At the HSEsol level, an isolated sheet of HfZrTiS6 shows an E_vac − E_CBM of 5.38 eV.
At the r2SCAN meta-GGA level, the TlI3(010) surface [Pnma] (12.4 Å film) shows an E_vac − E_CBM of 4.45 eV.
At the r2SCAN meta-GGA level, the (100) surface of MgAg2TiS4 [I-4] (5.6 Å film) shows an E_vac − E_CBM of 4.08 eV.
At the HSE12s level, the (11-20) surface of Rb2MgFeH6 [P-3m1] (11.9 Å film) shows an E_vac − E_CBM of 1.58 eV.